Computed values

tetragonal MgNa2GeS4 (I-4, tetragonal)
functional: r2SCAN
electron effective mass m*: 1.00 mₑ